Within r2SCAN meta-GGA, Zn2AgZr (#225) (remark: without LO-TO splitting) is found to have a top zone-centre optical mode of 212 cm^-1.

AlRhIrMg (#216) was studied in HSE06 hybrid DFT (remark: without LO-TO splitting), where its top zone-centre optical mode equals 362 cm^-1.

Co2RhNi3Mg6 (Immm) was studied in PET-MAD-S 1.6 (machine-learned potential) (remark: without LO-TO splitting), where its top zone-centre optical mode equals 344 cm^-1.

Nb2HfSe6 (#162) was studied in DFT-LDA (remark: without LO-TO splitting), where its top zone-centre optical mode equals 279 cm^-1.

BSi2Sb (#122) was studied in PET-OMAD-S (machine-learned potential) (remark: without LO-TO splitting), where its top zone-centre optical mode equals 720 cm^-1.

VHf3P4 (#156) was studied in GGA-PBEsol (remark: without LO-TO splitting), where its top zone-centre optical mode equals 411 cm^-1.

Within GGA-PBEsol, Zn5CdS4Se2 (#156) (applied [11-20]–[1-100] shear of +3.38%) (remark: without LO-TO splitting) is found to have a top zone-centre optical mode of 332 cm^-1.

Within GGA-PBEsol, GaInN2 (#156) (remark: without LO-TO splitting) is found to have a top zone-centre optical mode of 646 cm^-1.

Within BEEF-vdW, ScTeBr (C2/m) (remark: without LO-TO splitting) is found to have a top zone-centre optical mode of 270 cm^-1.

Within HSE06 hybrid DFT, MgCuAg2 (#25) (remark: without LO-TO splitting) is found to have a top zone-centre optical mode of 248 cm^-1.

Within PET-MAD-S 1.6 (machine-learned potential), YPt2Ga3 (P6/mmm) (remark: without LO-TO splitting) is found to have a top zone-centre optical mode of 281 cm^-1.

Within MACE-MPA-0+D3(BJ) (machine-learned potential), KNaAu2S2 (Amm2) (remark: without LO-TO splitting) is found to have a top zone-centre optical mode of 333 cm^-1.

VMnCd (I4mm) was studied in GGA-PBEsol (remark: without LO-TO splitting), where its top zone-centre optical mode equals 300 cm^-1.

cubic MnZrF6 (Fm-3m) (+0.5% biaxial strain in the (001) plane) was studied in PBE0 (remark: without LO-TO splitting), where its top zone-centre optical mode equals 637 cm^-1.

Ga2Ir2Sc (#139) (constrained to the LaIr2Ga2 lattice) was studied in HSE06 hybrid DFT (remark: without LO-TO splitting), where its top zone-centre optical mode equals 236 cm^-1.

Within MACE-MPA-0 (machine-learned potential), TiNb2Au9 (P-3m1) (remark: without LO-TO splitting) is found to have a top zone-centre optical mode of 139 cm^-1.